Simulation summary

[DFT-r2SCAN] RbThCuS3 (space group Cmcm), neutral Cu vacancy, 36-atom cell, from the pure elements: formation energy E_f = 1.48 eV
[MACE-MPA-0 (machine-learned potential)] Nb2C (space group No. 62), Vac_C^{0}, 24-atom cell, C-rich growth conditions: formation energy E_f = 2.33 eV
[RPBE] moissanite-6H (SiC), O_i^{0}, 48-atom cell, C-rich growth conditions (remark: doubtful: it includes the strain energy of another functional's geometry): formation energy E_f = 1.70 eV
[DFT (LDA)] SnPtS2Se2 (space group No. 164), Vac_S^{0}, 24-atom supercell, referenced to the pure elements (remark: doubtful: it includes the strain energy of another functional's geometry): formation energy E_f = 1.84 eV
[DFT-PBE] A15 Nb3Ge (space group Pm-3n), neutral Nb vacancy, 32-atom cell, Ge-rich: formation energy E_f = 1.38 eV
[MACE-MPA-0 (machine-learned potential)] ScAl3C3 (space group No. 194), Vac_Sc^{0}, 56-atom supercell, referenced to the pure elements: formation energy E_f = 5.64 eV
[DFT-r2SCAN] ThPt2Si2 (space group No. 129), Si_i^{0}, 30-atom supercell, referenced to the pure elements: formation energy E_f = 3.45 eV
[DFT-PBEsol] C15 HfZn2 (space group Fd-3m), neutral Zn vacancy, 24-atom cell, Zn-rich: formation energy E_f = 1.87 eV
[DFT-PBE] Ta2O5 (space group No. 65), O_i^{0}, 28-atom cell, Ta-rich growth conditions (remark: doubtful: it includes the strain energy of another functional's geometry): formation energy E_f = 4.99 eV
[PET-OMat-S (machine-learned potential)] MgZnO2 (space group No. 166), Vac_Mg^{0}, 28-atom supercell, referenced to the pure elements: formation energy E_f = 6.89 eV
[MACE-MPA-0 (machine-learned potential)] CeAl2 (space group No. 227), Ce_Al^{0}, 24-atom cell, Ce-rich growth conditions: formation energy E_f = 0.93 eV
[PET-OMat-S (machine-learned potential)] CsK3IBr3 (space group No. 221), Vac_Cs^{0}, 32-atom supercell, referenced to the pure elements: formation energy E_f = 3.14 eV
[DFT-PBE] MgCdSn2O6 (space group Cm), neutral O vacancy (site 5 of 6), 30-atom cell, from the pure elements: formation energy E_f = 3.80 eV
[SevenNet-l3i5 (machine-learned potential)] GaAlN2 (space group No. 166), Ga_Al^{0}, 32-atom supercell, referenced to the pure elements: formation energy E_f = 2.55 eV
[DFT-r2SCAN] InAlPSb (space group R3m), neutral Al vacancy, 28-atom cell, from the pure elements (remark: doubtful): formation energy E_f = 3.26 eV
[DFT-PBEsol] Nb2O5, neutral O vacancy (site 1 of 5) in a sheet, 28-atom cell, O-rich: formation energy E_f = 5.73 eV